Computed values

Formula  Space group  Method  Result
CSi3  P-6m2, no. 187  r²SCAN+SOC  density of states within about 0.2 eV of the Fermi level 0.132 states/eV per atom
ZrZnCoAl  F-43m, no. 216  DFT-PBEsol  volume 15 Å³ per atom